| Formula | Case | Functional | Mean length of its Ge-Ge bonds to the surface (before the kick) [Å] | Ge-H bond length within the group (before the kick) [Å] | net Bader charge on the group before the kick [e] |
|---|---|---|---|---|---|
| Ge(110), with one H on each top Ge atom | recoil ejection of GeH from the surface, kick along the outward normal to the group GeH as a whole, which has 3 Ge-Ge bonds to the surface and whose Ge lies 1.26 Å below the highest atom, 1.36 nm² cell at 0 K | r2SCAN | 2.44 | 1.55 | 0.00 |